Calculated properties

Compound, System, Theory, Remark, Ru-O distance in the transition state (breaking bond) [Å], Magnitude of the transition state's imaginary frequency (rigid slab) [cm-1], Net Bader charge on the adsorbate in the transition state [e], Zero-point correction to the forward barrier [eV]
reaction Ru(acac)2(CO)2* → Ru(acac)(CO)2* + acac* on Ru(0001) precovered with 5.7 NH per nm², "1.59 nm² cell, acac: acetylacetonate", rev-vdW-DF2, DFT didn't follow the whole path, 2.46, 32, -1.37, -0.04